FrScS2 [R-3m, no. 166] by r²SCAN+rVV10 shifted to the HSE06 gap → computed onset above band gap 0.61 eV, onset of direct absorption at 10 per μm 3.34 eV, direct absorption at 589 nm 0.00 per μm, efficiency of an ideal solar cell 0.5 μm thick by direct absorption 2.7 %
CsAgFeCl6 [C2, no. 5] by r²SCAN+U+rVV10 shifted to the HSE06 gap → computed onset above band gap 0.06 eV, onset of direct absorption at 10 per μm 2.42 eV, direct absorption at 589 nm 1.6 per μm, efficiency of an ideal solar cell 0.5 μm thick by direct absorption 17.8 %
Cs2Rb2ZnBi2 [R-3m, no. 166] by r²SCAN shifted to the HSE06 gap + spin-orbit coupling → computed onset above band gap 0.73 eV, onset of direct absorption at 10 per μm 1.69 eV, direct absorption at 589 nm 13 per μm, efficiency of an ideal solar cell 0.5 μm thick by direct absorption 12.5 %
Ag2GeTe3 [Cmc2_1, no. 36] by r²SCAN+rVV10 shifted to the HSE06 gap → computed onset above band gap 0.04 eV, onset of direct absorption at 10 per μm 1.32 eV, direct absorption at 589 nm 25 per μm, efficiency of an ideal solar cell 0.5 μm thick by direct absorption 22.5 %
ordered CuIn0.5Al0.5S2 [I-4, no. 82] by r²SCAN shifted to the HSE06 gap → computed onset above band gap 0.05 eV, onset of direct absorption at 10 per μm 3.13 eV, direct absorption at 589 nm 0.72 per μm, efficiency of an ideal solar cell 0.5 μm thick by direct absorption 19.6 %
Li4Dy3ScSe8 [R-3m, no. 166] by r²SCAN shifted to the HSE06 gap (remark: 4f levels left out) → computed onset above band gap 0.76 eV, onset of direct absorption at 10 per μm 3.42 eV, direct absorption at 589 nm 0.00 per μm, efficiency of an ideal solar cell 0.5 μm thick by direct absorption 5.3 %
ZnFeAs2O7 [P2_1/c, no. 14] by r²SCAN+U shifted to the HSE06 gap → computed onset above band gap 1.84 eV, onset of direct absorption at 10 per μm 5.12 eV, direct absorption at 589 nm 0.00 per μm, efficiency of an ideal solar cell 0.5 μm thick by direct absorption 1.0 %
In2O3 [R3m, no. 160] by r²SCAN shifted to the HSE06 gap → computed onset above band gap 0.50 eV, onset of direct absorption at 10 per μm 3.33 eV, direct absorption at 589 nm 0.00 per μm, efficiency of an ideal solar cell 0.5 μm thick by direct absorption 8.9 %